Task: estimate the r²SCAN result for LaYHf2O7 (Imma) (+1% biaxial strain in the (100) plane).
Answer: directionally averaged hole effective mass (harmonic mean) 0.759 m_0